Simulation summary

crystal; symmetry; case; method; remark; formation energy [eV/atom]
MgCd2Hg2Se5; I-4m2; -; rSCAN; doubtful: it includes the strain energy of another functional's geometry; -0.69
orthorhombic Ru3Ir; Imm2, No. 44; -; DFT-r2SCAN; -; -0.04
SnGeZrF8; Cm; -; rev-vdW-DF2; -; -2.95
tetragonal Ca4GeS5; I4, No. 79; -; TPSS; -; -1.86
trigonal LaCuS2; P3m1, No. 156; -; DFT-r2SCAN; -; -1.59
cubic Cs6TeSO8F2; F-43m, No. 216; -; DFT-r2SCAN; -; -2.03
Ba2Cu4Zn5; C2/m; -; SevenNet-l3i5 (machine-learned potential); -; -0.12
monoclinic NbSe2I2; C2/m, No. 12; 2D sheet, thickness 1 layer; DFT (LDA); doubtful: it includes the strain energy of another functional's geometry; -0.76
Nb2Te3Se3; Pm; -; r2SCAN+D3(BJ); -; -0.56
HfAuN; Pmmn; -; DFT (LDA); doubtful: it includes the strain energy of another functional's geometry; -1.32
cubic Ba2CrNbO6; Fm-3m, No. 225; -; DFT-r2SCAN; not the ground state; -3.09
tetragonal YPt3As; I4mm, No. 107; -; DFT (LDA); doubtful: it includes the strain energy of another functional's geometry; -0.84